Calculated properties

[DFT-HSE06] an O vacancy with added NH near the interface of amorphous La2O3 on amorphous SiO2, 0.5 Å into the amorphous La2O3 from interface 1 (remark: one site in one model; a metastable level; the passivant doesn't stay bonded at the defect; includes a wider rearrangement of the stack; its depth differs with its charge; this method missed its lab check): thermodynamic charge-state transition energy (-1/-2) measured from the valence band top of amorphous La2O3 = 3.29 eV
[HISS] V_O near the a-La2O3/a-HfO2 interface, 2.3 Å from interface 1 in a-HfO2, coordinated by 3 Hf (remark: one site in one model; the same calculation in HSE06 missed its lab check): thermodynamic charge-state transition energy (+1/0) measured from the valence band top of amorphous La2O3 = 4.12 eV